At the rSCAN level, In3B3N5As (P3m1) shows an electronic density of states near the Fermi level (within about 0.4 eV) of 0.160 states/eV per atom. According to GGA-PBE, Hf$_{3}$ZrN$_{2}$ (Imma, No. 74) has an electronic density of states near the Fermi level (within about 0.4 eV) of 0.440 states/eV per atom and a ΔE relative to the Amm2 configuration of 1.710 meV per atom.